{"formula": "Hf3In2B4", "sg": "P-6m2, #187", "xc": "RPA on RPBE's orbitals, for r²SCAN's lowest face", "γ_RPA [J m-2]": 0.68}
{"formula": "Y5Co4Ga3", "sg": "Pm", "case": "(20-1) surface", "xc": "r2SCAN meta-GGA", "surface energy σ [J m-2]": 1.2}
{"formula": "ZrPtGa2", "sg": "Cmcm, #63", "xc": "r2SCAN meta-GGA", "shear modulus G [GPa]": 67, "modulus of elasticity [GPa]": 175}
{"formula": "La4Si2TeS", "sg": "R-3m, #166", "xc": "r²SCAN+rVV10", "density [g/cc]": 5.31, "formation energy with respect to competing phases [meV/atom]": 58, "atomization energy per atom [eV/atom]": 5.48, "electronic density of states at the Fermi level N(EF) [per eV per atom]": 0.18}
{"formula": "FeCoAs", "sg": "F-43m, #216", "case": "compare: mixture", "xc": "RPBE against the same mixture relaxed again", "RPBE reaction energy for formation from the competing phases [meV/atom]": 61}
{"formula": "Sm5Pt2Bi", "sg": "I4/mcm, #140", "xc": "r2SCAN meta-GGA", "shear modulus G [GPa]": 23, "modulus of elasticity [GPa]": 61}
{"formula": "Tl2SrO4", "sg": "Pnma, #62", "case": "oxygen-site vacancy (V_{O})", "xc": "a hydrogen-like model (on r²SCAN's band mass)", "remark": "a hydrogen-like estimate", "depth of the donor charge transition level from the CBM [eV]": 0.01, "deepest defect level measured from the nearest band edge [eV]": 0.02}
{"formula": "NiCu2Au5", "sg": "Pbam", "xc": "r2SCAN meta-GGA", "formation energy per atom [eV/atom]": 0.0}
{"formula": "ZrCu4Ag", "sg": "F-43m, #216", "xc": "r2SCAN meta-GGA", "shear modulus G [GPa]": 69, "modulus of elasticity [GPa]": 180}
{"formula": "Ti7V2PbSnC8", "sg": "P3m1, #156", "xc": "r2SCAN meta-GGA", "net magnetic moment μ [μB/atom]": 0.0}
{"formula": "IrN3F2", "sg": "Fdd2, #43", "xc": "r²SCAN+rVV10", "volume [Å³/atom]": 16}
{"formula": "Zr6Os4Tl3", "sg": "I4/mmm, #139", "xc": "r2SCAN meta-GGA", "formation energy per atom [eV/atom]": -0.4}
{"formula": "BaBe2As2", "sg": "P-3m1", "case": "(01-11) surface", "xc": "r²SCAN+rVV10", "surface energy σ [J m-2]": 0.4}
{"formula": "L12 Ni3Ga(111) slab", "xc": "r2SCAN meta-GGA", "surface energy σ [J m-2]": 1.8}
{"formula": "MoGaAl", "sg": "I41/amd", "case": "(001) surface", "xc": "r2SCAN meta-GGA", "surface energy σ [J m-2]": 1.9}
{"formula": "Mg2Ta2W4Ru3", "sg": "I4/mmm", "xc": "r2SCAN meta-GGA", "shear modulus G [GPa]": 100, "modulus of elasticity [GPa]": 247}